DFT results

Crystal  Symmetry  Case  Method  Remark  Result
cubic ScN  -  scandium-site calcium (CaSc), 1 in 27  HSE  -  substitution energy E_sub 4.43 eV
orthorhombic Fe2Pd7  Fmmm  (001) face, 11.6 Å film  EAM (force field)  -  specific surface energy 1.71 J/m²
monoclinic Co2Ag2Cu3  C2/m  (100) face, 8.5 Å film  GGA-PBEsol  -  WF 4.38 eV
monoclinic Ta3Mo8  C2/m  (100) face, 11.3 Å film  r2SCAN+rVV10  -  specific surface energy 4.02 J/m²
monoclinic BaCaCuO3  C2/m  (100) face, 12.4 Å film  HSE  doubtful  WF 1.90 eV
ZrTa2Al4  I4/mmm  (101) surface, 4.2 Å film  mTASK  -  mean density of states in a window of roughly ±0.2 eV centred on EF 0.692 states/eV per atom
tetragonal FeNi5  P4/mmm  (110) face, 5.2 Å film  HSE  -  WF 4.31 eV
monoclinic NbRh  P21/m  -  r²SCAN  -  lattice parameter a 2.823 Å; b-axis lattice constant 4.606 Å; c-axis length 4.906 Å; density 10.27 g/cc; mean nearest-neighbour distance 2.612 Å; ∠(a, c) of the conventional cell 96.65 °